When tetragonal CuHg2GaTe4 (space group I-42m, no. 121) is calculated with PBEsol, the heat of formation is -0.18 eV atom⁻¹. When tetragonal Hf4RhIn (space group P4/mmm, no. 123) (+2.4% biaxial strain in the (001) plane, other dimensions held) is calculated with PBEsol, the lowest zone-centre optic mode frequency (negative when imaginary) is 50.19 1/cm. When VRuGe (space group P-6m2) (on the lattice of NbRuGe) is calculated with PET-MAD-S 1.6 (machine-learned potential) (remark: without LO-TO splitting), the highest-frequency Γ mode without LO–TO splitting is 236 1/cm. When cubic rubidium hexaiodotellurate (Rb2TeI6) (space group Fm-3m, no. 225) (on the lattice of Cs2TeI6) is calculated with r2SCAN50, the computed minimum direct energy gap is 4.124 eV.